First-principles data

1. In2PAs (space group R-3m), (11-20) surface, 7.8 Å film: r²SCAN surface energy 0.60 J/m²
2. Nb4CNS2 (space group P-3m1), (11-20) surface, 8.3 Å film: GGA-PBE surface energy 1.49 J/m²
3. Li-Pd compound LiPd (space group P-6m2, no. 187), (11-20)-oriented surface, 6.9-Å-thick slab: GGA-PBEsol surface energy 1.33 J/m²
4. lithium metatitanate (space group Immm, no. 71), (010)-oriented surface, 3.9-Å-thick slab: MACE-MPA-0 (machine-learned potential) surface energy 0.49 J/m²
5. zinc-blende InSb (space group F-43m), (110) surface, 13.8 Å film: PBEsol+D3(BJ) (remark: doubtful: it includes the strain energy of another functional's geometry) surface energy 0.66 J/m²
6. CaCdAsBr (space group P-6m2), (11-20) surface, 9.6 Å film: PET-OMAD-S (machine-learned potential) surface energy 0.11 J/m²
7. ordered Sn0.2Ge0.8Se0.4Te0.6 (space group Cm, no. 8), (010)-oriented surface, 4.1-Å-thick slab: rSCAN (remark: doubtful: it includes the strain energy of another functional's geometry) surface energy 0.15 J/m²
8. TiRuO4 (titanium ruthenium oxide) (space group Cmmm, no. 65), (100)-oriented surface, 12.9-Å-thick slab: PET-OMat-S (machine-learned potential) surface energy 0.89 J/m²
9. Na2S (space group Pnma), (001) surface, 16.6 Å film: RPBE (remark: doubtful: it includes the strain energy of another functional's geometry) surface energy 0.33 J/m²
10. Al3P2As (space group P3m1), (11-20) surface, 5.9 Å film: r²SCAN (remark: doubtful: it includes the strain energy of another functional's geometry) surface energy 1.03 J/m²
11. ordered W0.5Mo0.5 (space group Cmmm, no. 65), (010)-oriented surface, 6.7-Å-thick slab: GGA-PBE (remark: doubtful: it includes the strain energy of another functional's geometry) surface energy 3.18 J/m²
12. TiNiGe2 (titanium nickel germanide) (space group Pmn21, no. 31), (100)-oriented surface, 7.7-Å-thick slab: MACE-MPA-0 (machine-learned potential) surface energy 1.24 J/m²
13. SrAg2AlSb (space group I4mm), (100) surface, 8.9 Å film: PBE+D3(BJ) (remark: doubtful: it includes the strain energy of another functional's geometry) surface energy 1.13 J/m²
14. C54 TiSi2 (space group Fddd), (010) surface, 10.2 Å film: GGA-PBE (remark: doubtful: it includes the strain energy of another functional's geometry) surface energy 1.91 J/m²
15. tantalum tetratelluride (space group P4/mcc, no. 124), (110)-oriented surface, 18.4-Å-thick slab: PET-OMat-S (machine-learned potential) surface energy 0.14 J/m²
16. ordered Mg0.5Zn0.5O (space group P3m1, no. 156), (11-20)-oriented surface, 8.2-Å-thick slab: SevenNet-l3i5 (machine-learned potential) surface energy 1.10 J/m²
17. WSiO4 (space group I41md, no. 109), (110)-oriented surface, 6.5-Å-thick slab: GGA-PBEsol surface energy 1.18 J/m²
18. InLiO (space group P4/mmm), (110) surface, 8.3 Å film: MACE-MPA-0 (machine-learned potential) surface energy 0.57 J/m²
19. SrLaGe4 (space group P6/mmm), (11-20) surface, 8.7 Å film: LDA surface energy 0.69 J/m²
20. Fe-Co-Ni compound FeCoNi (space group I4mm, no. 107), (100)-oriented surface, 6.1-Å-thick slab: SevenNet-0 (machine-learned potential) surface energy 2.21 J/m²
21. WGeSi (space group Cmcm, no. 63), (010)-oriented surface, 12.1-Å-thick slab: MACE-MPA-0 (machine-learned potential) surface energy 1.67 J/m²
22. Nb-W compound Nb2W3 (space group C2/m, no. 12), (110)-oriented surface, 12.8-Å-thick slab: AM05 (remark: doubtful: it includes the strain energy of another functional's geometry) surface energy 3.59 J/m²
23. Mg4ZnO5 (space group C2/m), (100) surface, 17.2 Å film: revPBE+U (remark: doubtful: it includes the strain energy of another functional's geometry) surface energy 2.91 J/m²
24. SrZnAlSi2 (space group P3m1), (11-20) surface, 6.2 Å film: GGA-PBE surface energy 0.74 J/m²